Computed values

Within r2SCAN, the (103) facet of Co2GdSi2 (space group I4/mmm, #139) is found to have a surface energy of 1.74 J/m2.

The (02-21) facet of CdFe4NiO8 (space group R3m, #160) was studied in r²SCAN+U (remark: may be polar), where its surface energy equals 1.36 J/m2.

Within r2SCAN, the (001) facet of Nb2O7U (space group Cmcm, #63) is found to have a surface energy of 0.76 J/m2.

The (10-11) surface of ZnSc3N2 (space group P63/mmc) was studied in r2SCAN, where its surface energy equals 1.39 J/m2.

The (103) facet of BaPd2Zn2 (space group I4/mmm, #139) was studied in r2SCAN (remark: perhaps lowered by a distortion), where its surface energy equals 0.75 J/m2.

The (110) facet of Pd6Si (space group Cmcm, #63) was studied in r2SCAN, where its surface energy equals 1.46 J/m2.

Within r²SCAN+rVV10, the (10-12) facet of CuTeTl (space group P-6m2, #187) is found to have a surface energy of 0.45 J/m2.

The (0001) surface of Mg3In (space group P63/mmc) was studied in r²SCAN+rVV10, where its surface energy equals 0.63 J/m2.